Calculations on the three-pulse thermal ALD process for RuAl with RuF5 first, AlCl3 second and H2 third on Al-terminated RuAl(100) (doses: 10 Pa for 2 s then 100 Pa for 10 s then 100 Pa for 10 s, with 5 s purges) with a mean-field microkinetic model on optB88-vdW//rev-vdW-DF2 (worse than guessing on published processes) (remark: this model missed its lab check; saturation is unsure, as dense layers rebuild the surface; no growth of RuAl, with solid AlF3 favoured; that may be false, as this functional puts deposition too far uphill; not yet steady) yield a net growth per cycle (GPC) of Al at 300 °C of -0.081 atoms/nm² and a net growth per cycle (GPC) of Ru at 300 °C of 0.00 atoms/nm².